PBEsol on rescaled r²SCAN geometries gives phosphorus diffusing interstitially in tetragonal Ru$_2$Al$_3$ (I4/mmm) (remark: not checked against measurements) an E$_m$ in the (001) plane (w/o ZPE) of 1.25 eV and an energy barrier to diffusion parallel to the (001) plane with zero-point vibrational energy from r2SCAN of 1.23 eV.
RPBE on rescaled r²SCAN geometries gives oxygen diffusing interstitially in hexagonal NbB$_2$ (P6/mmm) (remark: not checked against measurements; the real crystal is probably full of vacancies, unlike this ideal one) an E$_m$ in the (001) plane (w/o ZPE) of 0.89 eV and an energy barrier to diffusion parallel to the (001) plane with zero-point vibrational energy from r2SCAN of 0.85 eV.